Computed values

Calculations on the gas-phase reaction MgH2 + NH3 → MgH(NH2) + H2 with transition-state theory on r2SCAN-D4//PBE0-D3(BJ) (remark: not checked against measurements; the barrier from the reactants' complex may be much higher) yield a log10 of the rate per molecule in s⁻¹ at a co-reactant partial pressure of 100 Pa and 200 °C of 4.9, a log10 of the rate per molecule in s⁻¹ at a co-reactant partial pressure of 100 Pa and 300 °C of 4.8 and a log10 of the rate per molecule in s⁻¹ at a co-reactant partial pressure of 100 Pa and 400 °C of 4.8. With binary-encounter-Bethe (BEB) theory on Hartree-Fock orbitals with an ωB97M-V threshold, we obtain for gaseous GaCl(OH) (name: chloro(hydroxo)gallium) (remark: not checked against measurements) a maximum of the total ionization cross section σ<sub>ion</sub>(E) for electron collisions of 7.66 Å² and a peak position of the electron-impact ionization cross section of 78 eV. Calculations on an In atom (bonded to 6 O; 3.20 Å from the defect) at interstitial H (charge -1; as H on metal; nearest metals Ga at 1.6 Å, In at 2.5 Å, In at 2.8 Å, In at 3.1 Å and Ga at 3.2 Å) in amorphous InGaZnO4 with DFT (r2SCAN) (remark: not checked against measurements; a learned potential made the glass; usually not the lowest form at this charge; without the cell's charged background, about 0.2 eV higher per unit of positive charge; with the core hole its sign may differ) yield an initial-state In 1s core-level binding energy shift relative to the In average in the defect-free film of -0.05 eV and an In 1s binding energy shift without final-state effects, relative to the same atom in the absence of the defect of -0.08 eV. Calculations on the band of the symmetric C-H stretch of CH3 bonded to Si (3 modes per cell) at the reacting site after the step Si-H* + SiMe3(NMe2) → Si-SiMe3* + HNMe2 on H–Si(110) (one Si–H bond per surface Si) (1.3 nm² cell) with DFT (PBEsol) (remark: the product may have lower forms) yield a mean bond length ⟨r⟩ of the stretching bonds of 1.104 Å. With r2SCAN+rVV10, we obtain for AlMe2Cl adsorbed on TiN(111), with a full layer of O in the places of the next N, and H on one O in three (coverage 1.08 per nm², intact) (remark: not checked against measurements; an idealized termination) a ΔE<sub>ads</sub> relative to ½ [Al(CH3)2Cl]2(g) of -1.26 eV. With r2SCAN+rVV10, we obtain for an O atom (in C5H7O2; bonded to C, and to Si of the surface; O-C 1.30 Å, O-surface Si 1.74 Å) of reacted acetylacetone (enol) (split into C5H7O2 (on Si) and H (on O)) on dried a-SiO<sub>2</sub> slab with a free OH coverage of 1.4 nm⁻² and strained Si exposed at the surface (coverage 0.69 per nm²) (remark: one small patch, and a learned potential made the glass; the surface is metastable, as it has a lower form; other products may be lower) a height relative to the topmost heavy atom of the surface before adsorption of 0.4 Å. With optB88-vdW//rev-vdW-DF2, we obtain for AlHCl adsorbed on Al-terminated θ-CuAl2(001) (remark: the same calculation in rev-vdW-DF2 missed its lab check) a formation energy with respect to solid Al and gas-phase HCl of -1.96 eV. With (RPA+rSE)@PBEsol//r2SCAN+rVV10, we obtain for the reaction HF(g) → HF(surface, split or whole) on initially clean AlN(10-10) with 3.2 adsorbed HF molecules per nm² (0.93 nm² cell) (remark: not checked against measurements) a mean ΔE<sub>rxn</sub> from zero up to this coverage of -3.63 eV. With CCSD(T)//PBE0-D3(BJ), we obtain for the gas-phase reaction AlH2(vinyl) → AlH3 + C2H2 (remark: not checked against measurements) a one-step enthalpic barrier at 298 K of 186.0 kJ/mol. With transition-state theory on HSE06-D3(BJ)//r2SCAN+rVV10, we obtain for Mo(CO)6 adsorbed on a full inhibitor layer of acetylacetone (enol) (bound by Hacac + NH2* → C5H7O2* + NH3; 3.4 per nm²), less one molecule per cell, on amorphous Si<sub>3</sub>N<sub>4</sub> with 4.3 NH<sub>2</sub> and 4.3 NH per 100 Å² of surface (1.16 nm² cell) (remark: not checked against measurements; one patch of a glass that a learned potential made; the slab has a lower form; with estimated vibrations) an Arrhenius E<sub>des</sub> for intact molecular desorption at 250 °C of 0.50 eV, a decadic logarithm of the molecular desorption rate constant in s⁻¹ at 150 °C of 10.4, a decadic logarithm of the molecular desorption rate constant in s⁻¹ at 250 °C of 11.6 and a decadic logarithm of the molecular desorption rate constant in s⁻¹ at 350 °C of 12.3. Calculations on an O vacancy (charge +1; the missing O was bonded to 2 In and 1 Ga; nearest metals In at 2.3 Å, In at 2.4 Å, Ga at 2.9 Å, In at 3.0 Å and Zn at 3.4 Å) in amorphous In-Ga-Zn oxide (In:Ga:Zn = 2:3:1) with hybrid DFT (HSE06) (remark: not checked against measurements; a learned potential made the glass; it may ionize in a larger cell) yield an energy above the average of the two neighbouring charge states (positive values indicate a form that is never stable) of 0.10 eV. Calculations on N solute at the Σ9 (221)[1-10] STGB in fcc Rh (interstitial, 1.15 solute atoms per nm²) with r2SCAN + Landauer transport (remark: this method missed its lab check on pure metals' clean boundaries; may not be converged) yield a solute contribution to the specific grain boundary resistance of 0.031 fΩ m², an areal resistance of 0.436 fΩ m², an average probability of electron reflection of 49.6 % and an areal Landauer conductance of 1.139 ×10¹⁵ S/m². With RPBE//rev-vdW-DF2, we obtain for an atomic Ti adlayer on Si-terminated TiSi(210) (b < c < a) (0.97 nm² cell) (remark: not checked against measurements; lies above a mixture of thinner and denser layers in rev-vdW-DF2) an adsorbate formation energy averaged over the layer, 4.1 nm⁻², taking Ti(s) as the zero of energy for Ti of 0.68 eV. Calculations on an O atom (bonded to 4 In; 3.30 Å from the defect) at an O vacancy (charge +2; the missing O was bonded to 4 In; nearest metals In at 2.2 Å, In at 2.5 Å, In at 2.6 Å, In at 2.6 Å and In at 3.7 Å) in amorphous indium gallium zinc oxide with an atomic ratio of In:Ga:Zn = 10:1:1 with LAK on r2SCAN geometries (remark: such values missed their lab check; a learned potential made the glass) yield a C_Q(¹⁷O) of -2.81 MHz. With DLPNO-CCSD(T)/CBS//B3LYP-D4 plus ωB97M-V/SMD solvation, we obtain for the conversion of Ga(OH)<sub>2</sub>(OGaF<sub>2</sub>(H<sub>2</sub>O))(H<sub>2</sub>O) into GaF<sub>2</sub>Cl(H<sub>2</sub>O) and Ga(OH)<sub>3</sub>(H<sub>2</sub>O) by reaction with HCl in water (undissociated molecules at 1 mol/L in pure water, no explicit solvent) (remark: checked against only a few measurements) a Gibbs free energy change for the reaction at 25 °C of -24.3 kJ/mol. Calculations on Li<sub>2</sub>AgSn in Fm-3m (r2SCAN structure) with r2SCAN with spin–orbit coupling + Boltzmann transport with a constant mean free path (remark: not checked against measurements; the lattice has imaginary phonons at 295 K in one or more functionals) yield a transverse Lorentz-force magnetoresistance Δρ/ρ (mean over three axes, B × MFP = 100 T nm) of 0.56 %, a transverse Lorentz-force magnetoresistance Δρ/ρ (mean over three axes, B × MFP = 1000 T nm) of 28 %, a longitudinal orbital MR (three-axis average, field × mean free path = 100 T nm) of 0.26 % and a longitudinal orbital MR (three-axis average, field × mean free path = 1000 T nm) of 12 %.